DFT results

crystal	symmetry	system	method	remark	result	experimental value
YRh2GaSi(100)	P4/nmm	8.1 Å film	AM05	doubtful: it includes the strain energy of another functional's geometry	surface formation energy 1.75 J/m^2	-
Ta5Pd(010)	Cmmm	20.2 Å film	BEEF-vdW	-	WF 4.88 eV	-
chalcopyrite CdSnAs2	-	-	MACE-MPA-0 (machine-learned potential)	-	G_VRH 14.35 GPa; modulus of elasticity (Hill average) 39.11 GPa; elastic modulus C11 61.61 GPa; elastic modulus C12 43.70 GPa; elastic modulus C13 40.72 GPa; elastic modulus C33 55.41 GPa	Young's modulus 75 GPa
La2NiTiO6(010)	P21/c	8.3 Å film	HSE06	-	calculated VBM–CBM gap 3.87 eV	-